We ran rev-vdW-DF2 on MoOCl$_{4}$ on the N(CH$_{3}$)$_{2}$-modified Mo$_{3}$Si(110) slab (silicon termination, initial N(CH$_{3}$)$_{2}$ surface density 3.0 per nm²) (1.35 nm² cell) and found that its maximum Mo–Cl bond distance in the adsorbate is 2.59 Å and its Mo–O bond length in the adsorbate is 2.12 Å.